Within GGA-PBEsol, ZnTiF6 in Fm-3m (biaxial ε∥ = +1.5%, (001) plane) is found to have an energy relative to the unstrained structure of 4.046 meV/atom and a mean in-plane stress (negative in compression) of 2.800 GPa.